AlRhZnTa in #216 by PBEsol => heat of formation -0.33 eV per atom
W3PN2 in #155 by vdW-DF3-opt2 (remark: doubtful: it includes the strain energy of another functional's geometry) => heat of formation -0.09 eV per atom
HgRuZr2 in #123 by PBEsol => heat of formation -0.43 eV per atom
Ba2AlTaO6 in P4/mmm by LDA (remark: doubtful: it includes the strain energy of another functional's geometry) => heat of formation -3.34 eV per atom
Rb4Sr4AsPBi2 in #107 by r²SCAN => heat of formation -0.89 eV per atom
NbV3N4 in #139 by r2SCAN+SOC => heat of formation -1.12 eV per atom
Cu3AgY2 in #99 by LDA (remark: doubtful: it includes the strain energy of another functional's geometry) => heat of formation -0.17 eV per atom
Cu2KSbSe4 in #121 by PBEsol => heat of formation -0.28 eV per atom
TiPdAl in P63/mmc by HSE06 => heat of formation -0.77 eV per atom
VAsP in #12 by revTPSS (remark: doubtful: it includes the strain energy of another functional's geometry) => heat of formation -0.55 eV per atom
TiWAl in P63/mmc by LDA => heat of formation -0.22 eV per atom
TaNi2 in P6/mmm by HSE06 => heat of formation -0.06 eV per atom
LiAu3 in #221 by SCAN => heat of formation -0.44 eV per atom
In2CdPd9 in #164 by PET-MAD-S 1.6 (machine-learned potential) => heat of formation -0.43 eV per atom
Pd6Ge2Si in #189 by PBEsol => heat of formation -0.66 eV per atom
Zn2ZrSb in #119 by MACE-MPA-0 (machine-learned potential) => heat of formation -0.32 eV per atom
CaScAu2Ga2 in P-3m1 by PET-OMAD-S (machine-learned potential) => heat of formation -0.76 eV per atom
Nb2Rh4ZnHg in Cmmm by PBEsol => heat of formation -0.40 eV per atom
AlCoZnZr in #216 by r²SCAN => heat of formation -0.36 eV per atom
In2AlGaPAs3 in #25 by OFR2 => heat of formation -0.38 eV per atom
InAlSe3 in Cc by r2SCAN+SOC => heat of formation -0.85 eV per atom
InRh2Ti in #123 by MS-PBEl => heat of formation -0.71 eV per atom
ZrCu2Na2Te4 in #12 by HSE06 => heat of formation -0.81 eV per atom
Zn2SiSeS3 in #1 by PBEsol => heat of formation -0.70 eV per atom